Relaxed structures from a DFT study of Cu on Ga's site at the As core of the Frank partial of vacancy type in GaAs (F-43m)

They can include metastable forms and reference structures, such as a clean host or a free molecule. Learned potentials proposed many of the starting structures, and made any amorphous part.

The defect in the dipole's cell (As308CuGa307, charge +1, net moment 0.7 μB), relaxed in r2SCAN:
616
Lattice="21.3215 -21.2769 -1.8854 20.0624 21.2769 1.9412 0 0 16.0337" pbc="T T T"
As 23.971 -11.882 0.047
Ga 26.292 -11.055 0.02
As 26.291 -8.596 0.027
Ga 21.699 -7.758 0.044
Ga 28.538 -7.63 0.001
As 33.072 -7.468 0.024
Ga 14.813 -7.397 0.046
Ga 7.858 -6.652 0.044
Ga 35.273 -6.262 0.049
As 21.704 -5.311 0.041
As 28.511 -5.22 0.019
As 14.842 -4.964 0.039
Ga 24.006 -4.55 0.033
As 7.896 -4.188 0.035
Ga 30.552 -3.89 0.031
As 35.277 -3.736 0.048
Ga 10.26 -3.638 -0.039
Ga 3.341 -2.971 0.033
As 24.099 -2.115 0.029
Ga 29.539 -1.705 0.038
Ga 26.363 -1.23 0.016
As 3.477 -0.489 0.049
As 19.102 -18.343 0.095
Ga 21.489 -17.583 0.1
As 21.588 -15.12 0.073
Ga 23.95 -14.347 0.058
Ga 16.948 -14.1 0.073
As 17 -11.632 0.06
Ga 19.347 -10.949 0.059
Ga 12.433 -10.409 0.074
As 19.375 -8.498 0.051
As 12.444 -7.953 0.083
Ga 17.188 -4.333 0.056
Ga 37.636 -2.851 0.056
As 17.243 -1.912 0.073
Ga 19.56 -1.175 0.06
Ga 12.628 -0.669 0.084
As 37.706 -0.355 0.051
Cu 10.87 3.239 0.516
As 12.617 1.663 0.906
Ga 9.562 7.349 1.737
As 9.599 9.889 1.803
Ga 29.732 -10.707 1.95
As 7.393 6.088 1.903
As 14.09 7.653 1.922
As 16.309 11.026 1.949
Ga 11.685 11.312 1.904
Ga 27.499 -14.327 2.004
As 27.496 -11.823 2.016
As 22.837 -8.59 2.047
As 29.782 -8.223 1.999
Ga 25.149 -7.776 2.031
Ga 31.892 -6.802 2.028
As 25.145 -5.323 2.035
Ga 27.405 -4.395 2.018
As 31.889 -4.286 2.032
Ga 13.725 -4.144 2.047
As 4.483 -3.859 2.037
Ga 6.867 -3.207 2.049
Ga 34.053 -2.937 2.044
As 27.72 -1.963 2.025
As 13.709 -1.747 2.035
Ga 22.999 -1.254 2.041
As 34.063 -0.308 2.041
Ga 4.784 0.291 2.034
Ga 31.873 0.989 2.03
As 23.003 1.174 2.039
Ga 25.308 1.949 2.029
As 4.968 2.787 2.025
Ga 7.403 3.501 1.995
As 32.157 3.472 2.022
Ga 34.542 4.029 2.024
As 25.306 4.356 2.024
Ga 27.652 4.922 2.02
Ga 20.832 5.303 2.031
As 34.654 6.517 2.011
As 27.73 7.356 2.005
As 20.856 7.741 2
Ga 30.11 7.858 2.007
Ga 23.17 8.476 2.001
Ga 16.334 8.583 1.972
As 30.126 10.316 1.998
As 23.19 10.918 1.984
Ga 25.529 11.596 1.99
Ga 18.615 11.865 1.965
As 25.557 14.04 1.979
As 18.633 14.32 1.955
Ga 20.973 15.098 1.967
As 21.034 17.557 1.96
As 22.679 -18.412 2.108
Ga 17.936 -17.488 2.096
As 25.141 -15.162 2.058
As 18.064 -15.007 2.08
Ga 20.428 -14.278 2.077
As 20.479 -11.813 2.064
As 13.548 -11.34 2.068
Ga 22.816 -11.05 2.051
Ga 15.902 -10.722 2.068
As 15.922 -8.272 2.062
As 8.955 -7.577 2.054
Ga 18.27 -7.627 2.059
Ga 11.306 -6.978 2.06
As 18.294 -5.19 2.059
As 11.316 -4.495 2.059
Ga 20.609 -4.459 2.051
As 20.692 -2.022 2.051
Ga 16.085 -1.086 2.063
As 7.119 -0.714 2.051
Ga 38.945 0.454 2.055
As 16.266 1.311 2.07
Ga 18.537 2.098 2.054
As 18.539 4.526 2.054
Ga 13.905 5.258 2.184
As 11.493 4.736 2.534
As 12.782 1.479 3.394
As 10.864 6.853 3.717
Ga 12.899 8.272 3.909
As 12.892 10.705 3.923
Ga 15.131 11.772 3.95
As 15.146 14.248 3.942
As 17.496 17.596 3.949
Ga 26.291 -11.06 4.024
As 26.289 -8.598 4.031
As 12.448 -7.944 4.041
Ga 28.527 -7.615 3.994
As 33.072 -7.472 4.036
As 28.504 -5.21 4.016
Ga 24.009 -4.552 4.044
Ga 30.55 -3.888 4.028
As 35.276 -3.737 4.047
Ga 3.341 -2.972 4.034
As 17.254 -1.91 4.047
Ga 29.536 -1.704 4.015
Ga 19.569 -1.171 4.045
Ga 26.363 -1.236 4.043
As 3.482 -0.489 4.014
Ga 1.151 0.392 4.003
As 30.532 0.492 4.039
Ga 35.357 0.515 4.036
As 26.395 1.145 4.049
Ga 21.881 2.016 4.041
Ga 15.092 2.124 4.008
As 35.617 3.047 4.033
Ga 3.752 3.637 3.999
As 28.736 4.112 4.045
As 21.921 4.45 4.041
Ga 31.125 4.473 4.039
Ga 24.228 5.189 4.044
As 31.214 6.932 4.017
Ga 33.579 7.476 4.019
As 24.281 7.618 4.004
As 17.444 7.781 3.993
Ga 26.62 8.27 3.989
Ga 19.742 8.586 4.002
As 26.645 10.703 3.987
As 19.749 11.031 3.976
Ga 29.019 11.242 4
Ga 22.075 11.789 3.985
As 22.111 14.243 3.974
Ga 24.463 14.951 3.985
Ga 17.464 15.128 3.956
Ga 19.864 18.395 3.96
As 19.959 20.872 3.954
As 19.107 -18.342 4.104
Ga 21.496 -17.584 4.11
As 21.592 -15.121 4.082
Ga 23.954 -14.35 4.066
Ga 16.948 -14.103 4.084
As 23.971 -11.885 4.053
As 17 -11.635 4.076
Ga 19.348 -10.949 4.07
Ga 12.439 -10.398 4.058
As 19.376 -8.497 4.067
Ga 21.701 -7.758 4.055
Ga 14.815 -7.385 4.073
Ga 7.856 -6.654 4.063
Ga 35.272 -6.264 4.054
As 21.705 -5.312 4.058
As 14.842 -4.951 4.071
Ga 17.19 -4.331 4.063
As 7.892 -4.187 4.071
Ga 37.634 -2.851 4.063
As 24.098 -2.117 4.052
Ga 12.692 -0.839 4.072
As 37.705 -0.354 4.056
Ga 8.224 0.085 4.145
As 19.585 1.26 4.074
As 8.571 2.576 4.076
As 15.173 4.513 4.1
Ga 17.441 5.351 4.059
Ga 10.259 -3.665 4.163
Ga 11.059 3.049 4.233
As 10.336 -1.242 4.781
Ga 28.612 1.821 4.801
Ga 9.551 7.328 5.8
As 9.601 9.868 5.829
Ga 29.707 -10.658 5.939
As 7.354 6.133 5.904
As 13.995 7.51 5.949
Ga 11.686 11.307 5.923
Ga 27.495 -14.318 6.049
As 27.491 -11.812 6.029
As 29.77 -8.184 5.991
Ga 25.154 -7.777 6.04
Ga 31.886 -6.778 6.028
As 25.151 -5.325 6.045
Ga 27.411 -4.399 6.028
As 31.883 -4.265 6.036
As 4.462 -3.856 6.045
Ga 34.067 -2.947 6.05
As 27.743 -1.967 6.035
As 34.124 -0.336 6.048
Ga 4.658 0.329 6.035
Ga 31.932 0.868 6.039
Ga 25.217 1.907 6.043
As 4.955 2.811 6.009
As 32.154 3.408 6.031
Ga 7.379 3.587 6.031
Ga 34.527 4.021 6.035
As 25.341 4.336 6.033
Ga 27.673 5.055 6.028
Ga 20.822 5.296 6.047
As 34.653 6.509 6.026
As 27.716 7.452 6.013
As 20.868 7.736 6
Ga 30.112 7.877 6.016
Ga 16.257 8.513 5.988
Ga 23.18 8.479 6.004
As 30.134 10.33 6.007
As 23.192 10.919 5.99
As 16.281 10.976 5.961
Ga 25.536 11.578 5.998
Ga 18.592 11.84 5.975
As 25.559 14.029 5.991
As 18.622 14.302 5.964
Ga 20.965 15.09 5.974
As 21.032 17.552 5.965
As 22.694 -18.407 6.119
Ga 17.936 -17.488 6.103
As 25.141 -15.154 6.078
As 18.066 -15.008 6.089
Ga 20.429 -14.277 6.084
As 20.482 -11.813 6.073
As 13.539 -11.315 6.077
Ga 22.819 -11.05 6.06
Ga 15.898 -10.718 6.082
As 22.842 -8.59 6.057
As 15.916 -8.268 6.083
As 8.972 -7.583 6.064
Ga 18.263 -7.62 6.073
Ga 11.356 -7.099 6.072
As 18.28 -5.182 6.077
As 11.406 -4.672 6.074
Ga 20.598 -4.458 6.063
Ga 13.746 -4.038 6.071
Ga 6.828 -3.179 6.068
As 20.65 -2.022 6.071
As 13.873 -1.602 6.056
Ga 22.966 -1.261 6.055
Ga 16.216 -1.039 6.065
As 6.916 -0.649 6.093
Ga 38.955 0.454 6.062
As 22.934 1.166 6.059
As 16.123 1.366 6.089
Ga 18.44 2.113 6.062
As 18.522 4.539 6.08
Ga 13.998 5.064 6.145
As 12.047 3.502 6.477
As 10.367 -1.205 7.305
Ga 28.613 1.825 7.274
Ga 12.688 -0.536 7.916
As 10.708 6.871 7.859
Ga 12.847 8.205 7.949
As 12.878 10.664 7.933
As 15.14 14.245 7.949
Ga 26.29 -11.053 8.042
As 26.292 -8.594 8.044
Ga 28.533 -7.617 8.013
As 33.067 -7.444 8.039
As 28.507 -5.21 8.03
Ga 30.551 -3.886 8.042
Ga 10.27 -3.626 7.974
Ga 26.365 -1.234 8.034
Ga 8.329 0.19 7.971
Ga 1.158 0.397 8.039
As 30.532 0.495 8.039
As 26.399 1.147 8.033
As 35.618 3.045 8.039
Ga 3.774 3.647 8.015
As 28.737 4.119 8.015
Ga 31.127 4.477 8.019
Ga 24.226 5.187 8.022
As 31.215 6.935 8.019
Ga 33.576 7.494 8.024
As 24.279 7.617 8.013
As 17.468 7.8 7.986
Ga 26.618 8.267 8.033
Ga 19.763 8.595 7.994
As 26.643 10.7 8.013
As 19.757 11.038 7.981
Ga 29.015 11.239 8.011
Ga 15.115 11.76 7.956
Ga 22.082 11.794 7.991
As 22.111 14.246 7.981
Ga 24.461 14.953 7.988
Ga 17.462 15.128 7.963
As 17.499 17.599 7.956
Ga 19.872 18.401 7.968
As 19.986 20.878 7.963
As 19.106 -18.341 8.109
Ga 21.494 -17.581 8.115
As 21.588 -15.118 8.091
Ga 23.947 -14.344 8.082
Ga 16.951 -14.099 8.093
As 23.971 -11.881 8.064
As 17.003 -11.631 8.085
Ga 19.351 -10.947 8.078
Ga 12.435 -10.4 8.093
As 19.378 -8.495 8.074
As 12.444 -7.942 8.104
Ga 21.703 -7.757 8.063
Ga 14.805 -7.355 8.083
Ga 7.865 -6.644 8.061
Ga 35.273 -6.254 8.062
As 21.706 -5.31 8.064
As 14.824 -4.909 8.091
Ga 24.01 -4.552 8.05
Ga 17.178 -4.306 8.082
As 7.909 -4.174 8.052
As 35.276 -3.731 8.062
Ga 3.351 -2.958 8.051
Ga 37.635 -2.848 8.07
As 24.099 -2.116 8.053
As 17.22 -1.883 8.114
Ga 29.537 -1.702 8.051
Ga 19.543 -1.162 8.087
As 3.495 -0.473 8.068
As 37.705 -0.353 8.067
Ga 35.358 0.515 8.061
As 19.545 1.269 8.076
Ga 21.851 2.016 8.068
As 8.561 2.82 8.088
As 21.918 4.45 8.053
Ga 17.434 5.379 8.098
Ga 15.034 2.14 8.153
As 15.17 4.539 8.187
As 12.625 1.879 8.332
Ga 10.63 4.397 8.281
Ga 9.464 7.602 9.798
As 14.116 7.659 9.943
As 9.524 10.053 9.876
Ga 11.683 11.348 9.919
Ga 29.676 -10.612 10.018
As 29.758 -8.153 10.037
Ga 31.889 -6.776 10.047
Ga 27.408 -4.396 10.039
As 31.884 -4.267 10.049
As 27.726 -1.964 10.044
Ga 4.813 0.315 10.047
Ga 31.874 0.99 10.046
Ga 25.296 1.947 10.048
As 4.968 2.817 10.046
As 32.158 3.473 10.039
Ga 34.543 4.03 10.041
As 25.304 4.355 10.043
Ga 27.65 4.924 10.038
As 7.368 6.191 9.964
As 34.656 6.518 10.029
As 27.731 7.357 10.023
As 20.864 7.744 10.008
Ga 30.11 7.861 10.025
Ga 23.176 8.48 10.013
Ga 16.359 8.597 9.985
As 30.13 10.318 10.016
As 23.196 10.923 9.998
As 16.315 11.035 9.965
Ga 25.535 11.602 10.005
Ga 18.623 11.873 9.982
As 25.564 14.049 9.995
As 18.639 14.327 9.971
Ga 20.98 15.106 9.983
As 21.042 17.565 9.977
As 22.678 -18.409 10.126
Ga 17.938 -17.49 10.112
As 25.128 -15.155 10.092
As 18.066 -15.011 10.097
Ga 20.428 -14.279 10.096
Ga 27.474 -14.307 10.076
As 20.481 -11.815 10.082
As 27.477 -11.8 10.057
As 13.55 -11.335 10.085
Ga 22.818 -11.051 10.071
Ga 15.9 -10.708 10.086
As 22.842 -8.592 10.065
As 15.919 -8.252 10.084
Ga 25.152 -7.776 10.051
As 8.965 -7.565 10.07
Ga 18.268 -7.613 10.078
Ga 11.313 -6.947 10.076
As 25.15 -5.324 10.053
As 18.285 -5.173 10.081
As 11.316 -4.457 10.081
Ga 20.603 -4.451 10.07
Ga 13.695 -3.961 10.065
As 4.505 -3.834 10.052
Ga 6.893 -3.165 10.057
Ga 34.053 -2.93 10.06
As 20.676 -2.013 10.076
As 13.609 -1.52 10.065
Ga 22.988 -1.252 10.061
Ga 16.029 -1.028 10.094
As 7.179 -0.647 10.058
As 34.065 -0.305 10.057
Ga 38.947 0.456 10.068
As 22.986 1.176 10.064
Ga 18.454 2.107 10.091
Ga 7.369 3.617 10.089
As 18.528 4.537 10.096
Ga 20.825 5.305 10.06
As 16.157 1.365 10.151
Ga 13.984 5.271 10.196
As 11.561 4.768 10.655
As 10.869 6.955 11.66
As 12.59 1.71 11.764
Ga 12.935 8.324 11.917
As 12.899 10.746 11.929
Ga 28.517 -7.595 12.043
Ga 3.349 -2.961 12.047
Ga 29.539 -1.702 12.037
As 3.489 -0.478 12.018
Ga 1.154 0.396 12.014
As 35.618 3.047 12.049
Ga 3.748 3.644 12.034
As 31.216 6.934 12.034
Ga 33.581 7.48 12.035
As 24.28 7.62 12.02
As 17.475 7.799 12.002
Ga 26.621 8.275 12.006
Ga 19.768 8.596 12.011
As 26.649 10.709 12.004
As 19.763 11.043 11.991
Ga 29.024 11.251 12.015
Ga 15.143 11.795 11.964
Ga 22.088 11.802 11.999
As 15.15 14.266 11.955
As 22.125 14.257 11.989
Ga 24.478 14.969 12
Ga 17.471 15.139 11.971
As 17.5 17.605 11.964
Ga 19.869 18.402 11.975
As 19.963 20.878 11.967
As 19.105 -18.344 12.121
Ga 21.493 -17.587 12.13
As 21.586 -15.123 12.104
Ga 23.945 -14.351 12.098
Ga 16.948 -14.105 12.098
As 23.965 -11.885 12.079
As 17.002 -11.637 12.086
Ga 26.279 -11.051 12.061
Ga 19.349 -10.949 12.085
Ga 12.441 -10.389 12.072
As 26.284 -8.591 12.059
As 19.378 -8.497 12.078
As 12.445 -7.931 12.054
Ga 21.703 -7.758 12.07
As 33.071 -7.453 12.051
Ga 14.801 -7.331 12.076
Ga 7.857 -6.65 12.073
Ga 35.274 -6.254 12.07
As 21.708 -5.312 12.07
As 28.499 -5.196 12.051
As 14.812 -4.879 12.069
Ga 24.011 -4.552 12.06
Ga 17.172 -4.304 12.081
As 7.889 -4.182 12.079
Ga 30.552 -3.886 12.055
As 35.277 -3.73 12.063
Ga 37.636 -2.846 12.079
As 24.1 -2.117 12.064
As 17.21 -1.882 12.07
Ga 19.535 -1.159 12.065
Ga 26.366 -1.235 12.059
As 37.706 -0.352 12.071
As 30.535 0.494 12.055
Ga 35.358 0.516 12.054
As 26.401 1.146 12.06
As 19.538 1.273 12.101
Ga 21.847 2.018 12.061
Ga 14.937 2.157 12.129
As 8.545 2.637 12.132
As 28.739 4.115 12.06
As 21.917 4.452 12.064
Ga 31.127 4.476 12.055
Ga 24.226 5.19 12.063
Ga 17.411 5.369 12.098
Ga 10.251 -3.646 12.191
Ga 12.632 -0.632 12.218
Ga 8.251 0.118 12.194
As 15.13 4.544 12.186
Ga 10.948 3.336 12.589
Ga 28.616 1.824 12.814
As 10.317 -1.239 12.853
Ga 9.558 7.365 13.758
As 9.59 9.903 13.835
As 7.38 6.113 13.935
As 14.11 7.654 13.939
Ga 11.681 11.331 13.928
Ga 29.721 -10.684 13.975
As 29.777 -8.205 14.021
As 4.94 2.804 14.041
As 32.155 3.409 14.047
As 25.346 4.338 14.047
Ga 27.677 5.058 14.043
As 34.653 6.509 14.042
As 27.717 7.456 14.03
As 20.867 7.737 14.021
Ga 30.114 7.882 14.032
Ga 23.179 8.48 14.023
Ga 16.349 8.591 13.998
As 30.137 10.336 14.023
As 23.193 10.92 14.007
As 16.317 11.034 13.975
Ga 25.537 11.58 14.013
Ga 18.623 11.872 13.991
As 25.56 14.031 14.007
As 18.639 14.327 13.979
Ga 20.978 15.105 13.989
As 21.041 17.564 13.98
As 22.685 -18.412 14.141
Ga 17.935 -17.49 14.121
As 25.149 -15.163 14.096
As 18.062 -15.01 14.105
Ga 20.424 -14.279 14.103
Ga 27.513 -14.331 14.06
As 20.478 -11.815 14.09
As 27.495 -11.822 14.051
As 13.538 -11.315 14.09
Ga 22.814 -11.048 14.08
Ga 15.897 -10.718 14.084
As 22.839 -8.59 14.075
As 15.915 -8.267 14.069
Ga 25.148 -7.772 14.063
As 8.969 -7.581 14.078
Ga 18.263 -7.623 14.08
Ga 11.354 -7.097 14.089
Ga 31.889 -6.787 14.054
As 25.149 -5.32 14.065
As 18.28 -5.186 14.077
As 11.4 -4.671 14.093
Ga 20.597 -4.459 14.071
Ga 27.408 -4.39 14.059
As 31.886 -4.271 14.06
Ga 13.732 -4.008 14.101
As 4.45 -3.869 14.06
Ga 6.812 -3.2 14.074
Ga 34.068 -2.949 14.07
As 20.65 -2.024 14.071
As 27.744 -1.961 14.059
As 13.823 -1.563 14.147
Ga 22.966 -1.262 14.063
Ga 16.173 -1.028 14.107
As 6.878 -0.688 14.078
As 34.126 -0.337 14.066
Ga 4.641 0.322 14.055
Ga 38.955 0.452 14.078
Ga 31.934 0.868 14.057
As 22.939 1.166 14.06
Ga 25.221 1.909 14.05
Ga 18.394 2.115 14.106
Ga 7.374 3.534 14.119
Ga 34.528 4.02 14.052
As 18.504 4.541 14.105
Ga 20.809 5.297 14.067
As 16.062 1.379 14.164
Ga 13.934 5.254 14.183
As 11.622 4.567 14.748
Ga 28.616 1.825 15.287
As 10.307 -1.21 15.376
As 10.899 6.831 15.685
Ga 12.919 8.291 15.916
As 12.896 10.723 15.936
Ga 8.195 0.146 15.996
As 26.4 1.151 16.044
Ga 3.763 3.634 16.042
As 28.738 4.119 16.03
Ga 31.128 4.476 16.035
Ga 24.231 5.189 16.034
As 31.215 6.936 16.034
Ga 33.576 7.494 16.039
As 24.277 7.618 16.032
As 17.463 7.785 16.014
Ga 19.756 8.584 16.019
As 26.641 10.701 16.029
As 19.754 11.031 16
Ga 29.014 11.241 16.027
Ga 15.137 11.788 15.97
Ga 22.078 11.787 16.009
As 22.106 14.239 15.998
As 15.149 14.264 15.965
Ga 24.453 14.943 16.005
Ga 17.47 15.138 15.98
As 17.503 17.606 15.972
Ga 19.875 18.404 15.983
As 19.988 20.88 15.976
Ga 1.149 0.392 16.058
As 30.532 0.493 16.055
Ga 35.358 0.512 16.079
As 19.579 1.256 16.068
Ga 21.875 2.015 16.072
As 8.597 2.609 16.088
As 35.616 3.043 16.057
As 21.925 4.449 16.062
Ga 17.379 5.352 16.112
Ga 26.617 8.268 16.051
Ga 14.966 2.139 16.244
As 15.087 4.541 16.196
